Simulation summary

ReTa₂Ge [#129], (001) surface plane
functional: DFT (r2SCAN)
electron work function: 4.46 eV